Computed values

ZnAlAsSe (R3m), evaluated at temperature T = 300 K / r2SCAN / median free path (heat carriers) 95 nm / median speed (heat carriers) 2.5 km/s / median lifetime (heat carriers) 40 ps